DFT results

CaPdCuGa [R3m, No. 160]; DFT (PBEsol); bulk elastic modulus 61 GPa
Sc2H2O2SeS [Pm]; DFT (PBEsol); bulk elastic modulus 58 GPa
Ca3La3As2PS3 [Cm]; PET-MAD-S 1.6 (machine-learned potential); bulk elastic modulus 55 GPa
VRh2Cu [Ama2, No. 40]; PET-OMat-S (machine-learned potential); bulk elastic modulus 215 GPa
Cd3Zn2S4Te [Imm2, No. 44]; Stillinger-Weber (force field); bulk elastic modulus 72 GPa
TiCu5 [F-43m]; EAM (force field); bulk elastic modulus 107 GPa
LaMg6Al2 [P4/mmm, No. 123]; PET-MAD-S 1.6 (machine-learned potential); bulk elastic modulus 49 GPa
La2SbTe [R3m]; DFT (PBEsol); bulk elastic modulus 57 GPa